Simulation summary

Compound	Space group	Functional	net magnetization [μ_B/atom]
SrNi₂In	Pmma, #51	r²SCAN	0.1